{"compound": "4H-SiC", "system": "Ca_i migration, doubly positive", "method": "RPA+ on HSE06's orbitals", "remark": "this method missed its lab check", "barrier height for (0 0 1) in-plane migration [eV]": 2.85}